formula	space group	observed	theory	remark	result
Li$_{3}$Ta$_{2}$VO$_{6}$	Cmcm, No. 63	-	r2SCAN	-	formation energy per atom -2.59 eV/atom
chrysoberyl (BeAl$_{2}$O$_{4}$)	-	-	r²SCAN (on a learned potential's structures, which DFT didn't relax again where its forces were small, with any size correction from that potential's own relaxations)	-	interstitial Cu migration barrier along the lowest-energy path 1.12 eV
BaAl3Si	P4/mmm	-	r2SCAN	-	surface energy for the energetically favored orientation and termination 0.39 J/m²; electron work function for the energetically most favorable surface orientation and termination 2.14 eV
Ti$_{5}$AlPb$_{2}$	P4/mmm, No. 123	-	r2SCAN	-	atomic volume 19.1 Å³ per atom
Ba$_{3}$AlO$_{3}$NH$_{2}$(011)	Pnma, No. 62	-	band alignment in G0W0 (on r²SCAN's bands)	about 0.5 eV less on a face of like energy	E$_{vac}$ − E$_{VBM}$ (G0W0, lowest-energy surface) 4.39 eV; electron affinity χ at the G_0W_0 level -0.92 eV
Ba$_{2}$ZnS$_{3}$	Pnma, No. 62	-	r2SCAN	-	net spin moment 0.00 μB/atom
Y$_{17}$Zr$_{2}$N$_{21}$	C2/m, No. 12	-	r2SCAN	with most of the surface rearranged	elongation of the equilibrium crystal shape 1.04; equilibrium morphology flatness 1.08; mean surface energy of the equilibrium morphology 1.07 J/m²; formation energy of a 5 nm nanoparticle -1.665 eV/atom; Wulff shape sphericity Ψ 0.81
Zr$_{5}$N$_{6}$	R$\bar{3}$m, No. 166	-	PBEsol	-	shear modulus μ 80 GPa; Young's modulus of elasticity 214 GPa
Ag2SiTe3	Cmc21	-	HSE06	-	atomic volume 30.6 Å³ per atom
Sm$_{3}$AlO$_{6}$	P2$_{1}$/c, No. 14	-	r²SCAN+rVV10	-	bulk modulus 176 GPa
HfZrGeO$_{6}$	P321, No. 150	-	HSE06	-	computed band gap 5.11 eV
ZnMoTeO$_{6}$	P2$_{1}$2$_{1}$2, No. 18	density 5.412 g/cm³ (orthorhombic, from X-ray cell)	HSE06	-	computed smallest direct band-gap energy E$_{g}$,dir 4.51 eV; computed E$_{gap}$ with SO coupling 4.32 eV; ρ 5.19 g/cm^3; decomposition energy (negative if stable) 19 meV/atom